First-principles data

Cu3AsTe4 (Pmn2_1), +1.5% (001) biaxial strain by r2SCAN → electronic DOS in a window of about ±0.4 eV centered on the Fermi energy 0.420 states/eV per atom, total energy per atom referenced to zero strain 3.665 meV/atom, average in-plane stress (tensile positive) 1.566 GPa
VRhCoPd (Pmmm) by PBEsol (remark: doubtful) → electronic DOS in a window of about ±0.2 eV centered on the Fermi energy 0.683 states/eV per atom, average Fermi velocity 2.919 10⁵ m/s, DOS spin polarization near E_F -55.26 %, largest on-site spin moment 1.085 Bohr magnetons, MAE per atom (> 0 for easy axis) 0.023 meV/atom, E_MCA/V (easy axis positive) 0.286 MJ/m³
AlPtCo5Mo (Amm2) by SOGGA → electronic DOS in a window of about ±0.2 eV centered on the Fermi energy 1.198 states/eV per atom, DOS spin polarization near E_F -32.57 %, largest on-site spin moment 0.835 Bohr magnetons
SrFe2O6 (P63/mcm), on the lattice of SrRu2O6 by r2SCAN → shear modulus (VRH average) 39.83 GPa, VRH-averaged elastic modulus E 99.05 GPa, elastic constant C11 149.4 GPa, elastic constant C12 40.14 GPa, elastic constant C13 31.63 GPa, elastic constant C33 91.44 GPa
K2NaYCl6 (R-3), +3% biaxial strain in the (0001) plane, other dimensions held by HSE06 → ⟨d_NN⟩ 2.793 Å, d_min(Na–first shell) 2.919 Å, longest center-to-vertex distance in the Na coordination polyhedron 2.919 Å
AgCoTi4 (P4/mmm) by EAM (force field) (remark: doubtful: it relaxed to a cell whose proportions differ from the given one's by over 8%) → bulk modulus B_0 107 GPa
Pd2Cr (P2_1/m), +2.4% (001) biaxial strain by PBEsol → electronic DOS in a window of about ±0.4 eV centered on the Fermi energy 1.124 states/eV per atom, largest on-site spin moment 2.837 Bohr magnetons, total energy per atom referenced to zero strain 10.00 meV/atom, average in-plane stress (tensile positive) 4.446 GPa
VZrSi2O7 (C2), FM ordering by mBEEF (remark: doubtful: it includes the strain energy of another functional's geometry) → ΔH_f -3.12 eV atom⁻¹